Calculated properties

Task: estimate the transition-state theory on r²SCAN+rVV10 result for MoO2Cl2 adsorbed on a full inhibitor layer of (dimethylamino)trimethylsilane (bound by SiMe3(NMe2) + H* → SiC3H9* + C2H7N; 3.1 per nm²) on hydroxylated monoclinic HfO2(-111) surface with 2.3 terminal and 2.3 bridging OH groups per nm² (in-plane cell area 1.31 nm², pressure of the gas 10 Pa) (remark: not checked against measurements; with estimated vibrations).
Answer: log10(equilibrium coverage) of the molecularly adsorbed species at 400 °C, as a fraction of sites and with reactions neglected -10.5